Simulation summary

formula  symmetry  system  theory  result  expt.
In2Au2Sn3  I4/mmm  -  mBEEF  density of states within about 0.2 eV of the Fermi level 0.391 states/eV per atom  -
In2GaP2As  Immm  at 5 GPa  MS2  density of states within about 0.2 eV of the Fermi level 0.476 states/eV per atom  -
CrW3C2N2  P-6m2  -  vdW-DF-cx  density of states within about 0.2 eV of the Fermi level 0.356 states/eV per atom  -
O₅RuW  Amm2  -  WC  density of states within about 0.2 eV of the Fermi level 0.249 states/eV per atom  -
LiUFe4Sb4  Cmmm  -  optB88-vdW  density of states within about 0.2 eV of the Fermi level 0.866 states/eV per atom; spin polarisation near the Fermi level 36.61 %; largest spin moment on one atom 2.386 μB  -
Co₅Cr  Cmmm  -  DFT (r2SCAN)  density of states within about 0.2 eV of the Fermi level 0.909 states/eV per atom; spin polarisation near the Fermi level -20.82 %; largest spin moment on one atom 1.727 μB  -
IrLaSi₂  Cmcm  -  hybrid DFT (HSE06)  density of states within about 0.2 eV of the Fermi level 0.399 states/eV per atom  -
CoFe₄NiPd₂  I4/mmm  ε_biax = +1.2% in the (001) plane  DFT-LDA  density of states within about 0.2 eV of the Fermi level 0.874 states/eV per atom; spin polarisation near the Fermi level -38.80 %; largest spin moment on one atom 2.652 μB; magnetocrystalline anisotropy (positive for an easy axis) 0.006 meV/atom; magnetocrystalline anisotropy per volume (positive for an easy axis) 0.078 MJ/m³; orbital moment of the most magnetic element 0.064 μB  -
PtO (platinous oxide)  P6₃mc  -  OFR2  density of states within about 0.2 eV of the Fermi level 0.650 states/eV per atom; mean Fermi velocity 4.119 10⁵ m/s; energy relative to the P42/m structure 404.0 meV/atom  -
Mo3Cr2  P4/mmm  +2.4% uniaxial strain along [001], other dimensions held  LAK  density of states within about 0.2 eV of the Fermi level 0.520 states/eV per atom  -
Fe₃Ni₂  P4/mmm  -  DFT (r2SCAN)  density of states within about 0.2 eV of the Fermi level 0.680 states/eV per atom; spin polarisation near the Fermi level -57.59 %; largest spin moment on one atom 2.958 μB; orbital moment of the most magnetic element 0.052 μB  Fe0.6Ni0.4 (alloy, Fm-3m): ordered moment 2.44 μB (polycrystal, for Fe, 298 K, disordered, neutron scattering)
TiSnTaSe6  P3m1  -  hybrid DFT (HSE06)  density of states within about 0.2 eV of the Fermi level 0.264 states/eV per atom  -
GeIr₂Mn  Fm3̄m  -  TM  density of states within about 0.2 eV of the Fermi level 0.363 states/eV per atom; mean Fermi velocity 4.397 10⁵ m/s; spin polarisation near the Fermi level 76.27 %; largest spin moment on one atom 3.654 μB  -
Ru2N  I41/amd  -  DFT (r2SCAN)  density of states within about 0.2 eV of the Fermi level 1.184 states/eV per atom  -
PdRh₄Si₂  R3̄m  -  DFT (PBEsol)  density of states within about 0.2 eV of the Fermi level 0.619 states/eV per atom; shear modulus (Hill average) 46.53 GPa; Young's modulus (Hill average) 130.5 GPa; elastic constant C11 301.6 GPa; elastic constant C12 254.7 GPa; elastic constant C13 183.5 GPa  -
Nb8Cd  I4/mmm  -  BLYP  density of states within about 0.2 eV of the Fermi level 1.019 states/eV per atom  -
Mo₅Pt₂Rh  P3m1  -  DFT (PBEsol)  density of states within about 0.2 eV of the Fermi level 0.947 states/eV per atom  -
CoS₄Ti₂  C2/m  -  MS-PBEl  density of states within about 0.2 eV of the Fermi level 0.589 states/eV per atom  -
Hf₂Mn  I4/mmm  -  rMS-RPBEl  density of states within about 0.2 eV of the Fermi level 1.147 states/eV per atom; mean Fermi velocity 2.886 10⁵ m/s  -
TiSi (titanium monosilicide)  Cmmm  +1.5% uniaxial strain parallel to [001]  SG4  density of states within about 0.2 eV of the Fermi level 0.533 states/eV per atom; mean Fermi velocity 4.355 10⁵ m/s; energy relative to the unstrained cell 1.716 meV/atom; uniaxial stress, positive in tension 2.685 GPa  -
Co₄IrTi  F4̄3m  -  DFT (PBEsol)  density of states within about 0.2 eV of the Fermi level 1.240 states/eV per atom; spin polarisation near the Fermi level -59.68 %; largest spin moment on one atom 1.461 μB  -
CN₃Ti₂Zr₂  R3̄m  constrained to the Hf₂Zr₂CN₃ lattice  rev-vdW-DF2  density of states within about 0.2 eV of the Fermi level 0.384 states/eV per atom  -
B₂Ga₂Ru₃  Cmmm  +1.2% uniaxial strain parallel to [001]  hybrid DFT (HSE06)  density of states within about 0.2 eV of the Fermi level 0.262 states/eV per atom; energy relative to the unstrained cell 1.640 meV/atom; uniaxial stress, positive in tension 4.121 GPa  -
ordered TiIn₀.₅Al₀.₅  P4/mmm  +1.6% (100) biaxial strain, out-of-plane dimension fixed  DFT (r2SCAN)  density of states within about 0.2 eV of the Fermi level 0.758 states/eV per atom; mean Fermi velocity 3.357 10⁵ m/s; energy relative to the unstrained cell 7.454 meV/atom; mean in-plane stress, positive in tension 4.050 GPa  -
hcp elemental ruthenium  P6₃/mmc  -1.5% uniaxial strain parallel to [112̄0]  DFT-LDA  density of states within about 0.2 eV of the Fermi level 0.767 states/eV per atom; mean Fermi velocity 6.813 10⁵ m/s; energy relative to the unstrained cell 5.991 meV/atom; uniaxial stress, positive in tension -9.072 GPa  -
Nb₅Se₄  I4/m  -1.5% uniaxial strain parallel to [100]  DFT (PBEsol)  density of states within about 0.2 eV of the Fermi level 0.540 states/eV per atom; energy relative to the unstrained cell 1.219 meV/atom; uniaxial stress, positive in tension -1.403 GPa  -
BiSc₅Se₄  Immm  ε_biax = -1% in the (001) plane  DFT (PBEsol)  density of states within about 0.2 eV of the Fermi level 0.547 states/eV per atom; energy relative to the unstrained cell 1.892 meV/atom; mean in-plane stress, positive in tension -1.524 GPa  -
AlAs₂In₂Sb  P3̄m1  constrained to the In₂AlP₂Sb lattice  SCAN  density of states within about 0.2 eV of the Fermi level 0.401 states/eV per atom  -
Au₃Mn₂  I4/mmm  -  DFT-LDA  density of states within about 0.2 eV of the Fermi level 0.503 states/eV per atom; spin polarisation near the Fermi level -34.96 %; largest spin moment on one atom 3.570 μB  -
C₃Hf₄O  R3̄m  -  r²SCAN+D3(BJ)-ATM  density of states within about 0.2 eV of the Fermi level 0.274 states/eV per atom  -
CrNi₄  I4/m  -  DFT (r2SCAN)  density of states within about 0.2 eV of the Fermi level 1.177 states/eV per atom  -
Hf₄Mo  Fmmm  -  hybrid DFT (HSE06)  density of states within about 0.2 eV of the Fermi level 1.125 states/eV per atom; energy relative to the R-3m structure 148.6 meV/atom  -